Simulation summary

vacancy-compensated Ba-doped Pca2₁ Hf$_{0.5}$Zr$_{0.5}$O$_{2}$, Ba on 3.12% of cation sites and vacancies on 1.56% of O sites ((111) film at -3% biaxial strain, one quasi-random Zr16Hf15BaO63 cell, lowest unconstrained path found for polarization reversal in 32 formula units) was studied in r2SCAN+rVV10, where its V/N$_{cation}$ at the transition state equals 32.69 Å³ and its calculated band gap (at the transition state) equals 4.3 eV.